Computed values

single Ir adatom on chlorinated monoclinic HfO2(-111), with 2.3 terminal Cl and 6.9 bridging Cl per nm², incl. any reaction with the surface by r2SCAN+rVV10 (remark: this method missed its lab check; it reacts with the surface, and a lower structure may well be missing) → energy released on adsorbing a free atom from vacuum (positive if exothermic) 4.08 eV
one Sb atom adsorbed on the (111) face of TiN terminated by NH in place of every atom of the next N plane, unreacted with the surface by PBEsol (remark: the same calculation in r2SCAN+rVV10 missed its lab check; an idealized termination) → energy released on adsorbing a free atom from vacuum (positive if exothermic) 0.36 eV
one iridium atom adsorbed on a 1T-phase SnS2 monolayer, incl. any reaction with the surface by PBEsol (remark: the same calculation in r2SCAN+rVV10 missed its lab check; it reacts with the surface, and a lower structure may well be missing) → energy released on adsorbing a free atom from vacuum (positive if exothermic) 6.77 eV
single Au adatom on Si(111), with one CH3 on each top Si atom, unreacted with the surface by HSE06+D3(BJ)//r2SCAN+rVV10 (remark: the same calculation in r2SCAN+rVV10 missed its lab check; may include a change of the surface itself) → energy released on adsorbing a free atom from vacuum (positive if exothermic) 0.31 eV
Sb adatom on bare AlN(10-10), unreacted with the surface by rev-vdW-DF2 (remark: the same calculation in r2SCAN+rVV10 missed its lab check) → energy released on adsorbing a free atom from vacuum (positive if exothermic) 2.38 eV
Mo adatom on bare RuO2(110), unreacted with the surface by RPBE (remark: the same calculation in r2SCAN+rVV10 missed its lab check; rests on an intact structure that is metastable against reacting with the surface; the slab's magnetism may be an artefact) → energy released on adsorbing a free atom from vacuum (positive if exothermic) 3.75 eV
single Ag adatom on Ru(0001), with a quarter layer of O in hcp hollows (2×2), unreacted with the surface by RPBE (remark: the same calculation in r2SCAN+rVV10 missed its lab check) → energy released on adsorbing a free atom from vacuum (positive if exothermic) 1.68 eV
W monomer on Al(111), unreacted with the surface by r2SCAN+rVV10 (remark: this method missed its lab check) → energy released on adsorbing a free atom from vacuum (positive if exothermic) 3.65 eV